First-principles data

La$_{2}$AgAlTe$_{5}$ [No. 36]; r2SCAN+rVV10; formation energy -1.18 eV/atom
TlAg$_{2}$InSe$_{4}$ [No. 82]; r2SCAN+rVV10; mean Bader charge (Tl) 0.75 e; mean Bader charge (Ag) 0.32 e; mean Bader charge (In) 1.13 e; mean Bader charge (Se) -0.63 e
K$_{2}$FeCl$_{4}$ [No. 4]; r2SCAN+U+rVV10; formation energy -1.79 eV/atom
Hf$_{3}$PdPt$_{2}$In$_{2}$Al [No. 38]; r²SCAN; permittivity at 633 nm (ε1) 11; permittivity at 633 nm (ε2) 27
AgTeO4 [P21/c]; r²SCAN; mean Bader charge (Ag) 1.12 e; mean Bader charge (Te) 3.42 e; mean Bader charge (O) -1.14 e
BaNi$_{2}$Si$_{2}$ [No. 63]; r²SCAN (remark: metallic, and in good metals electrons carry most of the heat); electronic thermal conductivity by Wiedemann Franz at 300 K 28 W/(m K); bulk over shear modulus 1.73; longitudinal sound speed 4.84 km/s; transverse sound speed 2.77 km/s; mean sound speed 3.08 km/s; Debye temperature 339 K; minimum lattice thermal conductivity 0.79 W/(m K)
CoPd$_{6}$Pt [No. 12]; r²SCAN; states at Fermi level with spin-orbit coupling 1.12 per eV per atom
FeTaMoO$_{6}$ [No. 102]; r2SCAN+U; energy above hull 51 meV/atom; density 6.94 g/cm³; formation energy with spin-orbit coupling -2.359 eV/atom
CaLaCuZn [F-43m]; r²SCAN; volume 24.2 Å³/atom
ScPdAu$_{6}$ [No. 12]; r²SCAN; quadrupole coupling size (Pd) 26.7 MHz; highest NQR line (Pd) 7.44 MHz
FeIr2Pt [P2/m]; r²SCAN; mean Bader charge (Fe) 0.86 e; mean Bader charge (Ir) -0.23 e; mean Bader charge (Pt) -0.40 e
C$_{8}$H$_{14}$N$_{4}$S [No. 2]; r2SCAN+rVV10; electron mass (at 13° from [011]) 7.1 m_e; electron mass (at 17° from [1−11]) 24 m_e; electron mass (at 6° from [110]) 42 m_e